| formula | space group | case | functional | remark | DOS within ~0.4 eV of EF [states/eV per atom] |
|---|---|---|---|---|---|
| IrSn2 | Fm-3m, No. 225 | Sb_Sn center, dopant: Sb, 6.25% | LDA | doubtful: the k-mesh, or the interpolation on it, may be too coarse | 0.410 |
| A15 Nb3Sn | - | - | PBEsol | doubtful | 1.056 |